Crystal, Space group, Case, Method, Remark, Result
Fe2P2O7, C2/m, +1% uniaxial strain along [010], PBE0, doubtful: this method may have relaxed the cell to another structure than the given one, calculated band gap 2.0 eV
zirconium tungstate, #164, -, rev-vdW-DF2, -, mean electron effective mass 0.81 electron masses
C12H8AgN5O3, C2, at 1 GPa, r2SCAN+D3(BJ), without LO-TO splitting, highest zone-center phonon frequency 3238 cm⁻¹
Mo4S6TeSe, #1, -, LDA, -, calculated band gap 0.7 eV
Ni6AlTe2, #107, +3% [001] uniaxial strain, PBEsol, -, "density of states within about 0.2 eV of the Fermi level 0.603 states/eV per atom; energy relative to the unstrained cell 2.968 meV/atom; uniaxial stress, positive in tension 2.460 GPa"
C10H14MgN4O8, #2, -1.5% equibiaxial strain in (001), HSE06+D3, -, lattice constant a 5.177 Å; lattice constant b 7.178 Å; lattice constant c 9.631 Å; density 1.696 g/cm³; mean distance to the nearest neighbour 1.140 Å; shortest distance from H to its first shell of neighbours 0.972 Å
Ti4CoNi3Ge4, #121, -, PET-OMat-S (machine-learned potential), without LO-TO splitting, highest zone-center phonon frequency 296 cm⁻¹
Au5Pd, P4/mmm, -, PET-OMat-S (machine-learned potential), -, bulk modulus 140 GPa